DFT results

With DFT-r2SCAN, we obtain for a (11-2)-oriented surface of Ca5Si2N6 (C2/c) an ionization potential (IP) of 3.2 eV.